DFT results

Formula & Space group & System & Theory & Result \\
\hline
NaInGeF6 & P312 & - & PET-MAD-S 1.6 (machine-learned potential) & min. optical phonon freq. at Γ (imag. as negative) 37.13 cm⁻¹ \\
AgNaSn2I6 & R3 & - & r2SCAN & min. optical phonon freq. at Γ (imag. as negative) 27.76 cm⁻¹ \\
ScMnNi4 & F-43m & - & PBEsol & min. optical phonon freq. at Γ (imag. as negative) 102.3 cm⁻¹ \\
Li$_{5}$Pt & P$\bar{6}$2m & - & HSE06 & min. optical phonon freq. at Γ (imag. as negative) 130.8 cm⁻¹ \\
GeBi$_{2}$Te$_{4}$ & R$\bar{3}$m & at p = 1.5 GPa & LDA & min. optical phonon freq. at Γ (imag. as negative) 36.92 cm⁻¹ \\
Ca$_{2}$Co$_{2}$BSi & Immm & - & HSE06 & min. optical phonon freq. at Γ (imag. as negative) 94.86 cm⁻¹ \\
CsLaIn2I6 & R3 & -0.8% biaxial strain in the (0001) plane & r2SCAN & min. optical phonon freq. at Γ (imag. as negative) 18.88 cm⁻¹; relative permittivity ε$_{r}$ (electronic contribution, averaged over directions) 4.072; mean long-wavelength refractive index 2.018 \\
PtSiGe & Pmn2$_{1}$ & - & PET-OMat-S (machine-learned potential) & min. optical phonon freq. at Γ (imag. as negative) 69.81 cm⁻¹ \\
HfTaGe & Fmmm & - & PBEsol & min. optical phonon freq. at Γ (imag. as negative) 97.78 cm⁻¹; electron-phonon coupling parameter 0.390; electron mean free path at room temperature 5.033 nm \\
tetragonal WO$_{3}$ & P4/ncc & +3% [110] uniaxial strain & HSE06 & min. optical phonon freq. at Γ (imag. as negative) -317.3 cm⁻¹ \\
InTe & R3m & biaxial ε$_{∥}$ = -1.5%, (0001) plane & r²SCAN+D3(BJ) & min. optical phonon freq. at Γ (imag. as negative) 34.35 cm⁻¹ \\
AlSiP & R3m & - & PBEsol & min. optical phonon freq. at Γ (imag. as negative) 86.98 cm⁻¹; directionally averaged lattice thermal conductivity κ$_{L}$ at room temperature 63.87 W/(m K); lattice thermal conductivity perpendicular to the c axis at room temperature 68.46 W/(m K); phonon thermal conductivity along the c-axis at room temperature 54.67 W/(m K); orientation-averaged phonon thermal conductivity at room temperature for isotopically pure material 64.56 W/(m K) \\